DFT results

C14H24CoN2O15As4 [C2/c, No. 15] / rVV10 (remark: without LO-TO splitting) / highest zone-center phonon 3379 cm-1
RePd5 [Cmmm, No. 65], +2.4% biaxial strain in the (001) plane, other dimensions held / r²SCAN / density of states within about 0.2 eV of the Fermi level 0.897 states/eV per atom / mean in-plane stress, positive in tension 9.662 GPa